Computed values

We ran r2SCAN on Cd2ZnSeTe2 (space group P3m1) and found that its lowest optical phonon frequency at Γ (imaginary shown as negative) is 27.22 cm-1, its κ$_{l}$,avg (300 K) is 4.747 W/(m·K), its basal-plane (⊥ c) lattice thermal conductivity at T = 300 K is 4.895 W/(m·K) and its mean phonon thermal conductivity κ$_{ph}$ at 300 K, excluding phonon-isotope scattering is 4.822 W/(m·K).
When Mn3N (space group P6322) is calculated with r2SCAN (remark: not the ground state; doubtful; without LO-TO splitting), the highest phonon wavenumber at q = 0 (without LO–TO splitting) is 518 cm-1.
When ordered LiCl$_{0.5}$I$_{0.5}$ (space group I$\bar{4}$2d) (-1.5% biaxial strain parallel to (001)) is calculated with LDA, the energy relative to the unstrained structure is 0.586 meV atom⁻¹ and the half-trace of the in-plane stress tensor (compression negative) is -0.267 GPa.
When Ba1 Mg4 Si1 Sn2 (space group P4/mmm) (same cell size and shape as BaMg$_{4}$Ge$_{2}$Si) is calculated with PBEsol (remark: without LO-TO splitting), the highest phonon wavenumber at q = 0 (without LO–TO splitting) is 316 cm-1.
We ran optB88-vdW on Co4 Pt1 (space group I4/m) and found that its net magnetic moment μ is 1.38 μ_B/atom.
We ran SevenNet-l3i5 (machine-learned potential) on Ni1 Pd2 (space group I4/mmm) (remark: doubtful: it relaxed to a cell whose proportions differ from the given one's by over 8%) and found that its second-order elastic constant C$_{44}$ is 117.5 GPa, its ν$_{VRH}$ is 0.349, its longitudinal wave velocity of the polycrystalline aggregate is 5.011 km/s, its isotropic aggregate V$_{S}$ is 2.413 km/s and its Debye temperature from elastic wave velocities is 335.6 K.
When Nb5TiCN5 (space group P3m1) is calculated with r2SCAN, the formation energy from the elements is -1.21 eV per atom.
When Zr$_{2}$AlC MAX phase (space group P6$_{3}$/mmc) is calculated with PBEsol, the lowest optical phonon frequency at Γ (imaginary shown as negative) is 67.90 cm-1.